Computed values

formula & case & method & remark & initial-state oxygen 1s core-electron binding energy minus its mean value in the film without defects [eV] & change in the atom's initial-state O 1s binding energy on introducing the defect [eV] \\
\hline
low-density a-InGaZnO$_4$ model with ρ = 4.75 g·cm⁻³ & O atom (bonded to 1 In and 2 Ga; 3.19 Å from the defect) at interstitial H (charge -1; as H on metal; nearest metals Zn at 1.7 Å, In at 2.2 Å, In at 2.2 Å, Ga at 2.9 Å and In at 3.3 Å) & r2SCAN & not checked against measurements; a learned potential made the glass; usually not the lowest form at this charge; includes a lasting rearrangement of the glass; without the cell's charged background, about 0.2 eV higher per unit of positive charge; with the core hole its sign may differ & -0.14 & -0.10 \\